CsKO [C2/m, #12], (001) facet, t_film = 6.8 Å
functional: HISS+SOC
electron affinity (EA): 0.92 eV

Sn2TeS6 [P-31m], sheet, 1 layer
functional: TM
electron affinity (EA): 4.82 eV

AgInSe3Zn [Cm, #8], (010) facet, t_film = 8.3 Å
functional: sX-LDA
electron affinity (EA): 4.40 eV

BaO3Pd [P63mc, #186], (10-10) facet, t_film = 9.8 Å
functional: hybrid DFT (HSE06)
electron affinity (EA): 1.62 eV

Sr2ZnSb2 [Cmc21], (100) surface, 9.2 Å film
functional: r2SCAN+D3(BJ)-ATM
electron affinity (EA): 2.82 eV

InS, point defect Ga_In in a sheet, 1 in every 18 substituted
functional: HSE12s
electron affinity (EA): 4.22 eV

GeS4Se6Sn4 [Cm, #8], ultrathin sheet, 1 layer thick
functional: rVV10
electron affinity (EA): 5.69 eV

CuSTeY [P21/c, #14], (010) facet, t_film = 7.4 Å
functional: hybrid DFT (HSE06)
electron affinity (EA): 3.99 eV

LaCrSe3 [Pnma], (010) surface, 5.9 Å film
functional: hybrid DFT (HSE06)
electron affinity (EA): 4.71 eV

Si [P21/m, #11], (010) facet, slab thickness 3.8 Å, H-passivated
functional: r2SCAN+rVV10
electron affinity (EA): 2.55 eV

CdF4Ni, thin film exposing the (010) face, approximately 10 Å in thickness, {110}-oriented in the parent tetragonal frame, hydrogen in place of the outermost fluorine
functional: hybrid DFT (HSE06)
remark: doubtful
electron affinity (EA): 3.96 eV

CsH3Na2 [Immm, #71], (100) facet, t_film = 8.2 Å
functional: DFT-PBEsol
electron affinity (EA): 0.93 eV

CdI2 [P-3m1, #164], ultrathin sheet, 4-layer stack
functional: PBEsol+D3(BJ)
electron affinity (EA): 4.04 eV

BiLi9Sb2 [Immm, #71], (001) facet, t_film = 13.9 Å
functional: DFT (LDA)
electron affinity (EA): 3.07 eV

CdS [P42/mnm, #136], (110) facet, t_film = 17.5 Å
functional: hybrid DFT (HSE06)
electron affinity (EA): 4.76 eV
observed: CdS (P63mc): electron affinity 4.5 eV (approximate value)

Se3Sn2 [Pnma, #62], (001) facet, t_film = 14.3 Å
functional: r2SCAN+rVV10
electron affinity (EA): 4.72 eV

cubic TeZn, (110) facet, t_film = 4.3 Å
functional: optB86b-vdW
electron affinity (EA): 3.19 eV
observed: TeZn (cubic, F-43m): electron affinity 3.5 eV

tetragonal HfO2, (101) facet, t_film = 5.8 Å
functional: r2SCAN+D3(BJ)-ATM
electron affinity (EA): 2.13 eV
observed: HfO2 (phase not stated): electron affinity 2.5 eV

IrNiO6Sr2 [I4/m, #87], (100) facet, t_film = 5.5 Å
functional: r2SCAN+rVV10
electron affinity (EA): 4.95 eV

Ga2InP2Sb [Cm, #8], (010) facet, t_film = 6.2 Å
functional: PBEsol+D3
electron affinity (EA): 4.76 eV

Ca3InN3 [P63/m, #176], (0001) facet, t_film = 12.5 Å
functional: HISS+SOC
electron affinity (EA): 2.60 eV

GaNiO3 [R-3, #148], (001) facet, t_film = 8.8 Å
functional: HSE03
electron affinity (EA): 4.92 eV

In2N4ScY [P21/m, #11], (010) facet, t_film = 8.3 Å
functional: DFT (LDA)
electron affinity (EA): 4.25 eV

Ca2AgAuAs2, (11-20) film, about 9 Å thick, with Cu for the outermost Ag
functional: DFT-PBEsol
electron affinity (EA): 3.60 eV